Computed values

Au6In4SnBi (C2/m, No. 12), (010) biaxial strain, ε = -1.2%; GGA-PBE; maximum first-shell Au–neighbour separation r_max: 3.215 Å; strain perpendicular to the (010) plane: 1.272 %
LiAuO (Fddd, No. 70), under 20 GPa pressure; GGA-PBE; maximum first-shell Au–neighbour separation r_max: 2.077 Å; relative volume change: -17.67 %
AuIn4 (Ccce, No. 68), (001) biaxial strain, ε = +0.75%; GGA-PBE; maximum first-shell Au–neighbour separation r_max: 2.914 Å; strain perpendicular to the (001) plane: -0.851 %
AuAgGa4 (Pmn21, No. 31), (010) biaxial strain, ε = +1.6%; GGA-PBEsol; maximum first-shell Au–neighbour separation r_max: 2.958 Å; strain perpendicular to the (010) plane: -1.566 %
Au2PdIn3Sn6 (Cm, No. 8), (100) biaxial strain, ε = -0.75%; GGA-PBEsol; maximum first-shell Au–neighbour separation r_max: 2.927 Å; strain perpendicular to the (100) plane: 1.129 %
AuScSn2O6 (Pmm2), at 5 GPa; GGA-PBEsol; maximum first-shell Au–neighbour separation r_max: 2.111 Å; relative volume change: -4.925 %
AuZn2Sn2 (Ccc2), -0.75% uniaxial strain along [010]; GGA-PBE; maximum first-shell Au–neighbour separation r_max: 2.886 Å; mean strain normal to the load axis: 0.293 %
Mn3AuZn2 (Cmmm), +0.8% uniaxial strain along [001]; GGA-PBEsol; maximum first-shell Au–neighbour separation r_max: 2.724 Å; mean strain normal to the load axis: -0.408 %
AuSbPI (Pmc21, No. 26); PBE+D3(BJ); maximum first-shell Au–neighbour separation r_max: 2.878 Å
Ag3AuIn4N4I4 (C2), +1.2% uniaxial strain along [010]; GGA-PBE; maximum first-shell Au–neighbour separation r_max: 2.098 Å; mean strain normal to the load axis: -0.299 %
Ni2AuIn3 (Cmmm, No. 65), [010] axis strained uniaxially by +2%; GGA-PBE; maximum first-shell Au–neighbour separation r_max: 2.879 Å; mean strain normal to the load axis: -0.589 %
PdAuSn4Sb4 (C222), +2.4% uniaxial strain along [010]; GGA-PBEsol; maximum first-shell Au–neighbour separation r_max: 2.916 Å; mean strain normal to the load axis: -0.684 %